Calculated properties

[r2SCAN+rVV10] SiH2(NEt2)2 adsorbed on bare Ti(0001), coverage 0.64 per nm², reacted: split into SiC8H20N2 (on Ti) and 2 × H (on Ti), 1 Si-H and 1 C-H bonds opened (remark: the slab's magnetism is unchecked; the slab's magnetism is probably much exaggerated): nonlocal dispersion contribution to the adsorption energy = -0.85 eV
[r2SCAN ΔSCF on r2SCAN+rVV10 geometries] clean (-111) face of HfO2 in the monoclinic phase, surface Hf atom (bonded to 6 O, and to N of the adsorbate; 0.9 Å below the adsorbate-free surface's top heavy atom; one of 3 alike) beside the adsorbed product of the step Zr(NMe2)4 → Zr(NMe2)3* + NMe2*, coverage 0.76 × 10¹⁴ cm⁻² (remark: its lab check passed, but had no case like this; its calibration, in a metal, may not carry over; the product may have lower forms; less sure for a transition metal in a compound): EB(Hf 4f7/2) (adsorbate-free surface E_vac = 0, calibrated to one experimental line) = 21.53 eV